When the (010) facet of monoclinic AgGeSiP3 in Cm (5.6 Å thick film) is calculated with hybrid DFT (HSE06), the theoretical electronic band gap is 0.00 eV.
When the (110) surface of Ca4PbTe5 in I4/mmm (9.5 Å film) is calculated with HISS, the theoretical electronic band gap is 1.83 eV.
We ran HSE12 on Ge3Sn3Si2 in Cm and found that its theoretical electronic band gap is 0.84 eV.
When the (110) facet of tetragonal intermetallic Mn2CoAl in P4mm (6.0 Å thick film) is calculated with hybrid DFT (HSE06), the theoretical electronic band gap is 0.00 eV.
We ran r2SCAN+SOC on the (110) surface of Heusler ScPd2Al in Fm-3m (8.9 Å film) and found that its theoretical electronic band gap is 0.00 eV.
We ran DFT (r2SCAN) on the (010) facet of orthorhombic SrSiO3 in Pna21 (11.3 Å thick film) and found that its theoretical electronic band gap is 4.53 eV.
When the (10-10) facet of hexagonal intermetallic Y2ZrIr3 in P63/mmc (9.8 Å thick film) is calculated with hybrid DFT (HSE06), the theoretical electronic band gap is 0.00 eV.
We ran hybrid DFT (HSE06) on the (11-20) facet of rhombohedral intermetallic NiAgCu2 in R3m (6.6 Å thick film) and found that its theoretical electronic band gap is 0.00 eV.
We ran hybrid DFT (HSE06) on a film, in (110) orientation, of potassium nickel oxide K2NiO2 (thickness ~11 Å, Co replacing the outermost Ni atoms) and found that its theoretical electronic band gap is 3.43 eV.
When the (10-10) facet of hexagonal intermetallic Mg3La3Au2In in P-62m (6.5 Å thick film) is calculated with DFT (r2SCAN), the theoretical electronic band gap is 0.00 eV.
When the (11-20) surface of Cd3HgS2Se2 in R3m (6.3 Å film) is calculated with hybrid DFT (HSE06), the theoretical electronic band gap is 2.21 eV.
We ran DFT-PBEsol on the (001) surface of CaIr4Si2 in P42/mnm (5.7 Å film) and found that its theoretical electronic band gap is 0.00 eV.